{"formula": "zircon-type YVO4 (100) on a cubic GeTe (111) substrate", "xc": "r²SCAN+rVV10 with HSE06 band edges", "valence band offset (YVO4 relative to GeTe) [eV]": -4.31, "conduction band offset (YVO4 relative to GeTe) [eV]": -0.141}
{"formula": "Ag(001) on YTaO4(−111) (M′-fergusonite structure)", "xc": "r²SCAN+rVV10 with HSE06 band edges", "n-SBH [eV]": 1.69}
{"formula": "InSe (0001) (P63/mmc) on a tetragonal Zn3P2 (101) substrate", "xc": "r²SCAN+rVV10 with HSE06 band edges", "valence band offset (InSe relative to Zn3P2) [eV]": -1.31, "conduction band offset (InSe relative to Zn3P2) [eV]": -1.36}
{"formula": "Pm-3m ErMg(110) on Pnma Ca2Ge(011)", "xc": "r²SCAN+rVV10", "shortest nearest-neighbor distance across the interface [Å]": 3.03, "interfacial dipole [eV]": 1.69}
{"formula": "film of CsCl-type SmRh (111) on hexagonal WSe2 (0001)", "xc": "r²SCAN+rVV10", "shortest nearest-neighbor distance across the interface [Å]": 2.36, "interfacial dipole [eV]": -0.333}
{"formula": "I41/amd MoB(001) on F-43m SiGe(110), fit 2", "xc": "r²SCAN+rVV10 with HSE06 band edges", "remark": "this method failed a lab check: a barrier's change between two metals on one substrate", "n-SBH [eV]": 0.606, "p-SBH [eV]": 0.402}
{"formula": "film of tetragonal Ba2SnO4 (001) on tetragonal Bi2OS2 (001), fit 2", "xc": "r²SCAN+rVV10", "work of separation W_sep [J/m²]": 0.381, "shortest nearest-neighbor distance across the interface [Å]": 3.43, "interfacial dipole [eV]": -0.644}
{"formula": "β-Al1.5In0.25Ga0.25O3/β-Al1.5Ga0.5O3 interface, strained to β-Al0.75Ga1.25O3 (−201)", "xc": "a dielectric-dependent hybrid + SOC", "remark": "this method failed a lab check: barrier for holes", "valence band offset (β-Al1.5In0.25Ga0.25O3 relative to β-Al1.5Ga0.5O3) [eV]": 0.267}
{"formula": "film of cubic LaSe (100) on cubic BaS (100)", "xc": "r²SCAN+rVV10", "remark": "this method failed a lab check: work of separation", "work of separation W_sep [J/m²]": 0.450}
{"formula": "wurtz-stannite Cu2ZnSiS4 (110) covered by δ-NbN (100)", "xc": "r²SCAN+rVV10 with HSE06 band edges", "remark": "this method failed a lab check: a barrier's change between two metals on one substrate", "n-SBH [eV]": 1.10, "p-SBH [eV]": 1.60}
{"formula": "film of cubic Si (110) on orthorhombic BaSiO3 (001)", "xc": "r²SCAN+rVV10", "work of separation W_sep [J/m²]": 0.941, "shortest nearest-neighbor distance across the interface [Å]": 1.78, "interfacial dipole [eV]": 3.32}
{"formula": "film of B2 HoMg (110) on rhombohedral GeTe (11-20), fit 2", "xc": "r²SCAN+rVV10", "shortest nearest-neighbor distance across the interface [Å]": 2.58, "interfacial dipole [eV]": -0.621}
{"formula": "film of cubic AgBr (110) on cubic GaAs (110), fit 2", "xc": "r²SCAN+rVV10", "work of separation W_sep [J/m²]": 0.975, "shortest nearest-neighbor distance across the interface [Å]": 2.48, "interfacial dipole [eV]": 0.388}
{"formula": "P4132 Nb3Al2C(100) on Fm-3m CaTe(100)", "xc": "r²SCAN+rVV10", "remark": "this method failed a lab check: work of separation", "work of separation W_sep [J/m²]": 1.18}
{"formula": "film of cubic TiN (100) on monoclinic Li3TaO4 (001)", "xc": "r²SCAN+rVV10", "shortest nearest-neighbor distance across the interface [Å]": 2.04, "interfacial dipole [eV]": -0.235}
{"formula": "film of tetragonal TiAl3 (001) on cubic LaH2 (110), fit 4", "xc": "r²SCAN+rVV10", "work of separation W_sep [J/m²]": 1.90, "shortest nearest-neighbor distance across the interface [Å]": 1.97, "contact potential across the interface [eV]": 2.54}
{"formula": "tetragonal CuInSe2 (110) on a cubic GeTe (110) substrate", "xc": "r²SCAN+rVV10 with HSE06 band edges", "valence band offset (CuInSe2 relative to GeTe) [eV]": -0.830, "conduction band offset (CuInSe2 relative to GeTe) [eV]": -0.370}
{"formula": "P-3m1 SrMg2Sb2(0001) on R-3m CuAlO2(01-12)", "xc": "r²SCAN+rVV10 with HSE06 band edges", "valence band offset (SrMg2Sb2 relative to CuAlO2) [eV]": 1.87, "conduction band offset (SrMg2Sb2 relative to CuAlO2) [eV]": -0.329}
{"formula": "film of hexagonal HfB2 (10-11) on rock-salt MgO (100)", "xc": "r²SCAN+rVV10", "remark": "this method failed a lab check: work of separation", "work of separation W_sep [J/m²]": 1.23}
{"formula": "lanthanum tin oxide (La2Sn2O7)", "sg": "P21/c", "xc": "r²SCAN, harmonic", "r2SCAN frequency of the lowest optical mode at Γ (negative values denote imaginary frequencies) [cm⁻¹]": -54, "highest zone-centre mode frequency from r²SCAN, neglecting LO–TO splitting [cm⁻¹]": 828, "softest cell-doubling zone-boundary phonon in r2SCAN (imaginary frequencies given as negative) [cm⁻¹]": -77, "largest imaginary phonon frequency (r2SCAN, given as negative, 0 if none) [cm⁻¹]": -77, "highest phonon frequency calculated with r2SCAN [cm⁻¹]": 835}
{"formula": "wurtz-stannite AgCd2GaS4 (100) on a cubic SrCl2 (110) substrate", "xc": "r²SCAN+rVV10 with HSE06 band edges", "valence band offset (AgCd2GaS4 relative to SrCl2) [eV]": 1.81, "conduction band offset (AgCd2GaS4 relative to SrCl2) [eV]": -2.61}
{"formula": "cubic NbRuSb (110) on a cubic Si (110) substrate", "xc": "r²SCAN+rVV10 with HSE06 band edges", "valence band offset (NbRuSb relative to Si) [eV]": -0.337, "conduction band offset (NbRuSb relative to Si) [eV]": -0.460}
{"formula": "Ca2NI", "sg": "P63/mmc", "xc": "r²SCAN+rVV10", "formation enthalpy [eV/atom]": -1.4}
{"formula": "film of cubic GaSb (111)A on trigonal Ge2Sb2Te5 (0001)", "xc": "r²SCAN+rVV10", "work of separation W_sep [J/m²]": 0.453, "shortest nearest-neighbor distance across the interface [Å]": 2.89, "interfacial dipole [eV]": -0.123}